Calculated properties

Within HSE06, a neutral native C interstitial in triclinic Ta₂Hf₂C₃ [#2] (35-site supercell, all Δμ = 0 relative to the elemental phases) (remark: doubtful: it includes the strain energy of another functional's geometry) is found to have an E_form of -0.97 eV.
Within PET-MAD-S 1.6 (machine-learned potential), a neutral Sr-on-Ca antisite in SrCa3Pt [Pm-3m] (40-atom cell, from the pure elements) is found to have an E_form of 0.14 eV.
A neutral Pd vacancy in orthorhombic AuPdCs₂O₄ [#38] (32-site supercell, all Δμ = 0 relative to the elemental phases) was studied in r²SCAN+SOC (remark: doubtful: it includes the strain energy of another functional's geometry), where its E_form equals 3.91 eV.
Within r²SCAN+rVV10, a neutral O interstitial in CrAu12In3 [P4/mmm] (32-atom cell, from the pure elements) (remark: doubtful: it includes the strain energy of another functional's geometry) is found to have an E_form of -0.13 eV.
A neutral Sr-on-Mg antisite (8-fold site) in Sr4Mg3Al [P4/mmm] (32-atom cell, from the pure elements) was studied in r²SCAN+SOC (remark: doubtful: it includes the strain energy of another functional's geometry), where its E_form equals 0.55 eV.
Within r2SCAN, a neutral In vacancy (site 4 of 8) in monoclinic In₈Au₅Sb₂ [#8] (45-site supercell, all Δμ = 0 relative to the elemental phases) is found to have an E_form of 0.08 eV.
A neutral As-on-Ga antisite defect (site 2 of 2) in monoclinic Ga₂In₆As₇Sb [#8] (48-site supercell, all Δμ = 0 relative to the elemental phases) was studied in mBEEF (remark: doubtful: it includes the strain energy of another functional's geometry), where its E_form equals 1.68 eV.
A neutral Cd vacancy (site 2 of 3) in Cd5Se3Te2 [I-4m2] (30-atom cell, from the pure elements) was studied in MACE-MPA-0 (machine-learned potential), where its E_form equals 2.07 eV.
Within rVV10, a neutral native Si interstitial in tetragonal SnSi₉ [#82] (30-atom host supercell, Sn-rich regime) (remark: doubtful: it includes the strain energy of another functional's geometry) is found to have an E_form of 4.00 eV.
A neutral Sn-on-Co antisite defect in cubic SnCoFe₂ [#216] (32-site supercell, all Δμ = 0 relative to the elemental phases) was studied in r2SCAN, where its E_form equals 2.31 eV.
A neutral Sn vacancy (site 2 of 3) in tetragonal Sn₄Au₃Ba₂As [#115] (30-site supercell, all Δμ = 0 relative to the elemental phases) was studied in PBEsol (remark: doubtful), where its E_form equals 1.36 eV.
Within PBEsol, a neutral Ge vacancy in monoclinic CdNa₆Ge₂ [#12] (36-site supercell, all Δμ = 0 relative to the elemental phases) (remark: doubtful: the cell isn't fully relaxed) is found to have an E_form of 1.10 eV.
Within r²SCAN+rVV10, a neutral Pd-on-Ni antisite defect (site 2 of 7) in orthorhombic Ni₁₀PdCo [#44] (36-site supercell, all Δμ = 0 relative to the elemental phases) (remark: doubtful: it includes the strain energy of another functional's geometry) is found to have an E_form of 0.07 eV.
A neutral Cr-on-Co antisite defect (next to 10 Co and 2 Cr) in cubic Co₇Cr [#225] (32-atom host supercell, Cr-rich regime) was studied in r2SCAN (remark: doubtful), where its E_form equals 0.44 eV.
A neutral Bi vacancy (next to 3 I, 2 S and 1 Te) in a sheet of Bi₂STeI₂ (36-site supercell, all Δμ = 0 relative to the elemental phases) was studied in BLYP (remark: doubtful: it includes the strain energy of another functional's geometry), where its E_form equals 1.96 eV.
Neutral interstitial C in tetragonal AuSr₈As₅ [#82] (28-site supercell, all Δμ = 0 relative to the elemental phases) was studied in LDA (remark: doubtful: it includes the strain energy of another functional's geometry), where its E_form equals 3.06 eV.
A neutral Si vacancy (next to 4 Si) in orthorhombic Si₄Ge₃Sn [#38] (32-site supercell, all Δμ = 0 relative to the elemental phases) was studied in PBEsol, where its E_form equals 1.06 eV.
Within PBEsol, a neutral Pt vacancy (site 1 of 2) in Cs2Pt3Te4 [Fmmm] (36-atom cell, from the pure elements) is found to have an E_form of 1.48 eV.
Within PBEsol, a neutral Cd-on-As antisite defect (8-fold site) in orthorhombic Cd₂Mg₂CsAs₃ [#47] (32-site supercell, all Δμ = 0 relative to the elemental phases) is found to have an E_form of 2.10 eV.
A neutral Cr-on-W antisite defect in orthorhombic CrWB [#62] (24-site supercell, all Δμ = 0 relative to the elemental phases) was studied in PBEsol, where its E_form equals 0.40 eV.
Within GAM, a neutral Al-on-Cu antisite defect (site 2 of 2) in trigonal AlCu₂Ag₃ [#156] (24-site supercell, all Δμ = 0 relative to the elemental phases) (remark: doubtful: it includes the strain energy of another functional's geometry) is found to have an E_form of -0.40 eV.
Within r2SCAN, a neutral Mg vacancy (site 6 of 7) in monoclinic ZnMg₇O₈ [#8] (32-site supercell, all Δμ = 0 relative to the elemental phases) is found to have an E_form of 8.91 eV.
A neutral Ge vacancy (site 1 of 3) in hexagonal Cr₆ZrGe₆ [#191] (39-site supercell, all Δμ = 0 relative to the elemental phases) was studied in r²SCAN+rVV10, where its E_form equals 2.73 eV.
Neutral interstitial O in hexagonal Sc₂TeS [#194] (32-site supercell, all Δμ = 0 relative to the elemental phases) was studied in MACE-MPA-0 (machine-learned potential), where its E_form equals -3.55 eV.